Calculated properties

According to DFT (r2SCAN), Na<sub>5</sub>InGe<sub>2</sub> in No. 11 has a field gradient Vzz (In) of -28.3 ×10²¹ V/m², a field gradient's asymmetry (In) of 0.04, a quadrupole coupling size (In) of 528 MHz and a highest NQR line (In) of 88.0 MHz.
At the DFT (r2SCAN) level, Hf<sub>3</sub>VFe<sub>4</sub> in No. 123 shows a plasma frequency of 3.98 eV, a rms Fermi velocity of 3.98 ×10⁵ m/s, a resistivity times mean free path of 13.8 ×10⁻¹⁶ Ω m², a lowest plasma frequency of 3.62 eV, a highest plasma frequency of 4.15 eV and a resistivity times mean free path along best axis of 12.1 ×10⁻¹⁶ Ω m².
According to DFT (r2SCAN), LaMgPd<sub>2</sub>P<sub>2</sub> in No. 164 has an interband ε2 (0.5 eV) of 38, an interband ε2 (0.75 eV) of 26, an interband ε2 (1 eV) of 21, an interband ε2 (1.25 eV) of 14, an interband ε2 (1.5 eV) of 10 and an interband ε2 (2 eV) of 7.2.
According to r²SCAN+U, Sr<sub>3</sub>AgFe<sub>2</sub>O<sub>8</sub> in No. 25 has a mean Bader basin volume (Ag) of 17.4 Å³, a mean Bader basin volume (Sr) of 15.8 Å³, a mean Bader basin volume (Fe) of 6.9 Å³ and a mean Bader basin volume (O) of 12.6 Å³.